Q: What does optB88-vdW give for the ScAl2Si (100) surface (I-4m2) (9.7 Å thick layer)?
A: The vacuum work function is 3.97 eV.

Task: estimate the r2SCAN result for the GdAgSi (10-10) surface (P-62m) (18.1 Å thick layer) (remark: doubtful: the k-mesh, or the interpolation on it, may be too coarse).
Answer: vacuum work function 2.81 eV

Q: What does PBEsol give for the AuCu8 (100) surface (I4/mmm) (11.6 Å thick layer)?
A: The vacuum work function is 4.46 eV.

Task: estimate the rev-vdW-DF2 result for the LaIr4B4 (001) surface (P4_2/n) (4.0 Å thick layer).
Answer: vacuum work function 4.80 eV

Q: What does r²SCAN+rVV10 give for the tin monocarbide (11-20) surface (R-3m) (5.3 Å thick layer)?
A: The vacuum work function is 3.99 eV.

Q: What does PBEsol give for the (11-20) surface of ScHfN (P3m1) (4.8 Å film)?
A: The vacuum work function is 3.12 eV.

Task: estimate the HSE06 result for the Ca3Ag2Zn (110) surface (P4/mmm) (10.2 Å thick layer).
Answer: vacuum work function 2.96 eV

Task: estimate the PBEsol result for the Pt5Pd3 (110) surface (P4/mmm) (5.9 Å thick layer).
Answer: vacuum work function 5.53 eV

Task: estimate the LDA result for the Zr4Zn3Al (110) surface (P4/mmm) (8.6 Å thick layer).
Answer: vacuum work function 4.05 eV

Q: What does vdW-DF-cx give for the rhodium diarsenide (001) surface (P2_1/c) (8.4 Å thick layer)?
A: The vacuum work function is 4.98 eV.

Q: What does r2SCAN give for the Nb4SiBi2 (100) surface (I4/mcm) (10.5 Å thick layer)?
A: The vacuum work function is 4.28 eV.

Q: What does r2SCAN give for the manganese monoboride (001) surface (Cmcm) (13.2 Å thick layer)?
A: The vacuum work function is 4.52 eV.

Q: What does PBEsol give for the (010) surface of Sc2MnC2 (C2/m) (9.3 Å film)?
A: The vacuum work function is 3.78 eV.

Q: What does HSEsol give for the YScAgCu (110) surface (P4mm) (9.5 Å thick layer)?
A: The vacuum work function is 3.38 eV.

Task: estimate the LDA result for the Mg2Y2Cu (010) surface (Ibam) (13.5 Å thick layer).
Answer: vacuum work function 3.17 eV

Q: What does HISS give for the lithium ozonide (010) surface (Imm2) (7.5 Å thick layer) (remark: doubtful)?
A: The vacuum work function is 7.00 eV.

Q: What does r2SCAN give for the (110) surface of ScHfCo2 (P4/mmm) (4.4 Å film)?
A: The vacuum work function is 3.82 eV.

Task: estimate the PBEsol result for the CaPtZn3 (110) surface (Cmcm) (15.4 Å thick layer).
Answer: vacuum work function 4.00 eV

Task: estimate the LDA result for the Mg4NiCu2 (0001) surface (R-3m) (21.0 Å thick layer).
Answer: vacuum work function 3.53 eV

Task: estimate the PBEsol result for the NbIr8 (110) surface (I4/mmm) (11.6 Å thick layer).
Answer: vacuum work function 5.37 eV

Task: estimate the HISS+SOC result for the BaGa3 (10-11) surface (P6_3/mmc) (10.9 Å thick layer) (remark: doubtful: this k-mesh is coarse for a metal).
Answer: vacuum work function 3.54 eV

Q: What does PBEsol give for the NaAlSi (100) surface (P4/nmm) (12.3 Å thick layer)?
A: The vacuum work function is 3.41 eV.

Task: estimate the PBEsol result for the Nb4CrSi3 (101) surface (I4/mcm) (10.9 Å thick layer).
Answer: vacuum work function 4.16 eV

Q: What does r²SCAN+SOC give for the scandium digermanide (001) surface (Cmcm) (7.6 Å thick layer)?
A: The vacuum work function is 4.21 eV.

Q: What does r²SCAN+SOC give for the YOs2Si2 (100) surface (I4/mmm) (8.2 Å thick layer)?
A: The vacuum work function is 4.52 eV.

Task: estimate the HISS result for the SmRh2Ge2 (100) surface (I4/mmm) (4.1 Å thick layer).
Answer: vacuum work function 4.30 eV

Task: estimate the vdW-DF2 result for the IrPt8 (110) surface (I4/mmm) (17.6 Å thick layer).
Answer: vacuum work function 5.60 eV

Q: What does PBEsol give for the ZrAuGa (11-20) surface (P-6m2) (4.3 Å thick layer)?
A: The vacuum work function is 4.49 eV.

Q: What does PBEsol give for the (110) surface of InSn2Se4 (I-42d) (7.0 Å film)?
A: The vacuum work function is 5.04 eV.

Q: What does PBEsol+SOC give for the (10-10) surface of Mg2FeGa3 (P63/mmc) (4.5 Å film)?
A: The vacuum work function is 3.88 eV.

Task: estimate the HSE06 result for the Pd2NiGe4 (11-20) surface (R-3m) (9.6 Å thick layer).
Answer: vacuum work function 4.69 eV

Task: estimate the HSE12s result for the FeCo5 (10-10) surface (P-3m1) (13.6 Å thick layer) (remark: doubtful: the cells may differ in a second way, such as a distortion that only some of them made, so their differences needn't come from the stated change).
Answer: vacuum work function 4.90 eV